Computed values

formula & symmetry & case & functional & remark & result \\
\hline
InVO4 & I41/a & - & HSE06 & - & calculated energy band gap 3.13 eV \\
RuSn2 & I4/mcm & - & LDA & doubtful: it includes the strain energy of another functional's geometry & enthalpy of formation -0.18 eV per atom \\
InSc2N3 & P-3m1 & +0.8% biaxial strain in the (0001) plane & GGA-PBE & - & atomic volume 12.1 Å³/atom \\
Ga₂SbPSe₆ & - & 2D form & HSE06 & doubtful & E_vac − E_VBM 5.60 eV \\